First-principles data

When the transition state of the gas-phase protolysis Ru(MeCp)2 + HI → Ru(MeCp)I + MeCpH (singlet path; MeCpH: 1-methylcyclopentadiene) is calculated with ωB97X-D3(BJ), the Ru-C distance (breaking bond) is 2.19 Å, the Ru-C Mayer bond order (breaking bond) is 2.04, the H-I distance (breaking bond) is 2.56 Å, the H-I Mayer bond order (breaking bond) is 0.13, the Ru-I distance (forming bond) is 3.68 Å and the Ru-I Mayer bond order (forming bond) is 0.19. When the reactant complex of the gas-phase reaction RuCp2 + Si(OH)(OSiH3)3 → RuCp(OH) + Si(OSiH3)3(cyclo[CHCHCHCHCH]) (singlet; second reactant: a molecular model of a lone silanol; surface modeled: silica) is calculated with ωB97X-D3(BJ), the Ru-C distance (bond that the reaction breaks) is 2.16 Å, the Ru-C Mayer bond order (bond that the reaction breaks) is 2.48, the Si-O distance (bond that the reaction breaks) is 1.63 Å, the Si-O Mayer bond order (bond that the reaction breaks) is 1.31, the Ru-O distance (bond that the reaction forms) is 3.58 Å and the Ru-O Mayer bond order (bond that the reaction forms) is 0.00. We ran ωB97X-D3(BJ) on the gas-phase silylation Ru(CH2CHCH2)2(cod) + Si2H6 → Ru(CH2CHCH2)(SiH3)(cod) + SiH3CH2CHCH2 (cod: 1,5-cyclooctadiene) and found that its Ru-C distance (reacting bond in the first reactant) is 2.17 Å, its Ru-C Mayer bond order (reacting bond in the first reactant) is 1.85, its Hirshfeld charge on the Ru in the first reactant is 0.40 e, its Si-Si distance (reacting bond in the second reactant) is 2.33 Å, its Si-Si Mayer bond order (reacting bond in the second reactant) is 0.95 and its Hirshfeld charge on the Si at the reaction site in the second reactant is 0.2 e.